Simulation summary

compound	space group	theory	remark	result
orthorhombic Hf3Pd4Si4	Immm	r2SCAN	-	crystal density 10.22 g/cm^3; nearest-neighbor distance averaged over all atoms 2.516 Å; unit-cell parameter a 3.964 Å; unit cell dimension b 6.755 Å; c-axis lattice parameter 13.03 Å; mean distance between the Hf site and its first-shell neighbors 2.907 Å
Mn2Fe3Co2	I4mm	PBEsol	doubtful	crystal density 9.007 g/cm^3; nearest-neighbor distance averaged over all atoms 2.429 Å; unit-cell parameter a 2.431 Å; c-axis lattice parameter 24.66 Å; avg. NN distance at the Co site (12 neighbors) 2.445 Å